First-principles data

transition-state theory on r2SCAN+rVV10 (no better than guessing on published processes) gives the initial uptake of tricarbonyl(trimethylenemethane)ruthenium after the inhibitor butylamine (100 Pa; a full layer wherever it stays) on Ru(0001) (bare) versus SiOCH, represented by methylated amorphous SiO2 with 2.8 Si–CH3 and 1.4 OH per nm² (precursor pressure at the surface 10 Pa) (remark: this method missed its lab check on sticking probabilities; first steps on ideal surfaces, not a film's selectivity; one patch of a glass that a learned potential made; the slab may have a lower form; this approach missed its lab check on selectivity; uptake on Ru(0001) is rough; uptake on SiOCH may be too low) an orders of magnitude by which uptake on Ru(0001) is faster than on SiOCH at 150 °C of 9.8.